Calculated properties

Compound & Theory & Remark & Thermochemical threshold at 0 K [eV] \\
\hline
gas-phase dissociative ionization e⁻ + V(OH)(OEt)3 → V(OEt)3 + OH⁺ + 2 e⁻ & ωB97M-V//ωB97X-D3(BJ) & not checked against measurements & 16.83 \\